CH3C(CH3)O adsorbed on Ru(0001) / detailed balance with unit sticking on rev-vdW-DF2 (remark: this method missed its lab check on binding energies) / common logarithm of the desorption rate coefficient k_des in s⁻¹ at 200 °C 7.0 / common logarithm of the desorption rate coefficient k_des in s⁻¹ at 300 °C 8.9 / common logarithm of the desorption rate coefficient k_des in s⁻¹ at 400 °C 10.3
cyclic adsorbate cyclo[C(CHCH2)CHCHCHCHCH] on a Mo(111) slab / detailed balance with unit sticking on RPBE//rev-vdW-DF2 (remark: the same calculation in rev-vdW-DF2 missed its lab check on binding energies) / common logarithm of the desorption rate coefficient k_des in s⁻¹ at 200 °C 6.3 / common logarithm of the desorption rate coefficient k_des in s⁻¹ at 300 °C 8.6 / common logarithm of the desorption rate coefficient k_des in s⁻¹ at 400 °C 10.1